First-principles data

Q: What does r2SCAN+rVV10 give for NpBa2Tl3S6 (C2/m, monoclinic)?
A: The avg. Bader vol. (Tl) is 32.5 Å^3, the avg. Bader vol. (Ba) is 27.3 Å^3, the avg. Bader vol. (Np) is 18.4 Å^3 and the avg. Bader vol. (S) is 30.9 Å^3.

Task: estimate the r2SCAN result for RhPt3Cu2 (P4/mmm).
Answer: avg. Bader vol. (Rh) 13.4 Å^3, avg. Bader vol. (Pt) 16.5 Å^3 and avg. Bader vol. (Cu) 10.1 Å^3

Q: What does r2SCAN+rVV10 give for La4SiAsTe2 (P2/m, monoclinic)?
A: The avg. Bader vol. (La) is 24.0 Å^3, the avg. Bader vol. (Si) is 37.1 Å^3, the avg. Bader vol. (As) is 36.4 Å^3 and the avg. Bader vol. (Te) is 42.9 Å^3.

Q: What does r2SCAN give for Mg5Ge3 (I4/mcm, tetragonal)?
A: The avg. Bader vol. (Mg) is 7.8 Å^3 and the avg. Bader vol. (Ge) is 40.2 Å^3.

Q: What does r2SCAN give for K2SeS2O6 (P21/c, monoclinic)?
A: The avg. Bader vol. (K) is 20.2 Å^3, the avg. Bader vol. (Se) is 34.3 Å^3, the avg. Bader vol. (S) is 5.9 Å^3 and the avg. Bader vol. (O) is 18.2 Å^3.

Task: estimate the r2SCAN+rVV10 result for ScGdS2I2 (Pmm2, orthorhombic).
Answer: avg. Bader vol. (Gd) 16.9 Å^3, avg. Bader vol. (Sc) 10.8 Å^3, avg. Bader vol. (S) 31.0 Å^3 and avg. Bader vol. (I) 51.5 Å^3

Task: estimate the r2SCAN result for PtNbTa6 (Amm2, orthorhombic).
Answer: avg. Bader vol. (Ta) 16.9 Å^3, avg. Bader vol. (Nb) 15.6 Å^3 and avg. Bader vol. (Pt) 22.7 Å^3

Task: estimate the r2SCAN result for BiYO4 (P21/c, monoclinic).
Answer: avg. Bader vol. (Y) 12.4 Å^3, avg. Bader vol. (Bi) 12.8 Å^3 and avg. Bader vol. (O) 13.8 Å^3

Q: What does r2SCAN give for Zr3C2 (Fddd, orthorhombic)?
A: The avg. Bader vol. (Zr) is 16.1 Å^3 and the avg. Bader vol. (C) is 15.3 Å^3.

Task: estimate the r2SCAN result for Ni15Mn4Nb (P4/mmm, tetragonal).
Answer: avg. Bader vol. (Nb) 11.9 Å^3, avg. Bader vol. (Mn) 10.1 Å^3 and avg. Bader vol. (Ni) 11.7 Å^3

Q: What does r2SCAN+rVV10 give for CrTiTe4 (C2/m)?
A: The avg. Bader vol. (Cr) is 11.9 Å^3, the avg. Bader vol. (Ti) is 10.8 Å^3 and the avg. Bader vol. (Te) is 34.5 Å^3.

Q: What does r2SCAN give for Ga2PdHo (Cmcm, orthorhombic)?
A: The avg. Bader vol. (Ho) is 16.1 Å^3, the avg. Bader vol. (Pd) is 21.1 Å^3 and the avg. Bader vol. (Ga) is 17.5 Å^3.

Q: What does r2SCAN give for TaFeRbSe3 (P21/m, monoclinic)?
A: The avg. Bader vol. (Rb) is 27.6 Å^3, the avg. Bader vol. (Fe) is 12.8 Å^3, the avg. Bader vol. (Ta) is 14.0 Å^3 and the avg. Bader vol. (Se) is 30.4 Å^3.

Q: What does r2SCAN give for Li2Ag(CO3)2 (P-1)?
A: The avg. Bader vol. (Li) is 3.1 Å^3, the avg. Bader vol. (Ag) is 16.4 Å^3, the avg. Bader vol. (C) is 3.1 Å^3 and the avg. Bader vol. (O) is 15.0 Å^3.

Q: What does r2SCAN give for Y12Ni6Si (Im-3)?
A: The avg. Bader vol. (Y) is 19.9 Å^3, the avg. Bader vol. (Ni) is 25.7 Å^3 and the avg. Bader vol. (Si) is 43.0 Å^3.

Q: What does r2SCAN give for AgNi3Hf2 (P4mm, tetragonal)?
A: The avg. Bader vol. (Hf) is 13.3 Å^3, the avg. Bader vol. (Ni) is 14.9 Å^3 and the avg. Bader vol. (Ag) is 18.9 Å^3.

Task: estimate the r2SCAN result for Pt8Rh2Fe (C2/m, monoclinic).
Answer: avg. Bader vol. (Fe) 9.4 Å^3, avg. Bader vol. (Rh) 13.6 Å^3 and avg. Bader vol. (Pt) 15.8 Å^3

Task: estimate the r2SCAN result for AuCa2Si3 (Fmmm, orthorhombic).
Answer: avg. Bader vol. (Ca) 14.0 Å^3, avg. Bader vol. (Au) 30.1 Å^3 and avg. Bader vol. (Si) 23.1 Å^3

Q: What does r2SCAN give for AlCs2Te3O12 (R-3m, rhombohedral)?
A: The avg. Bader vol. (Cs) is 32.4 Å^3, the avg. Bader vol. (Al) is 3.2 Å^3, the avg. Bader vol. (Te) is 8.4 Å^3 and the avg. Bader vol. (O) is 13.6 Å^3.

Q: What does r2SCAN give for Pd4HfMg3 (I4/mmm, tetragonal)?
A: The avg. Bader vol. (Mg) is 5.6 Å^3, the avg. Bader vol. (Hf) is 13.6 Å^3 and the avg. Bader vol. (Pd) is 25.3 Å^3.

Task: estimate the r2SCAN result for Cu2La2O2TeSe (P4mm, tetragonal).
Answer: avg. Bader vol. (La) 19.7 Å^3, avg. Bader vol. (Cu) 14.3 Å^3, avg. Bader vol. (O) 13.4 Å^3, avg. Bader vol. (Te) 33.3 Å^3 and avg. Bader vol. (Se) 26.5 Å^3

Q: What does r2SCAN give for Li3Sc3HfSe8 (R-3m)?
A: The avg. Bader vol. (Li) is 3.9 Å^3, the avg. Bader vol. (Sc) is 10.7 Å^3, the avg. Bader vol. (Hf) is 13.1 Å^3 and the avg. Bader vol. (Se) is 34.1 Å^3.

Q: What does r2SCAN+rVV10 give for Sc2BiK3Se6 (C2/m, monoclinic)?
A: The avg. Bader vol. (K) is 21.1 Å^3, the avg. Bader vol. (Bi) is 23.1 Å^3, the avg. Bader vol. (Sc) is 11.1 Å^3 and the avg. Bader vol. (Se) is 36.2 Å^3.

Task: estimate the r2SCAN result for Ga3Ir2Ru (Cmmm, orthorhombic).
Answer: avg. Bader vol. (Ru) 15.8 Å^3, avg. Bader vol. (Ir) 18.1 Å^3 and avg. Bader vol. (Ga) 10.0 Å^3